Calculations on the (11-20) surface of NaBeAs (P63/mmc) (9.6 Å film) with PBE yield a surface energy of 1.0 J/m².
Calculations on an In substitutional on Li (site 1 of 2) in Li3Mg3Ag2 (Amm2) (1 out of 12) with PBEsol yield a lattice constant a of 4.801 Å, a lattice constant b of 5.884 Å, a lattice constant c of 10.28 Å, a mean distance from the doped site to its 12 nearest neighbours of 2.967 Å and a change in volume per atom of 0.647 %.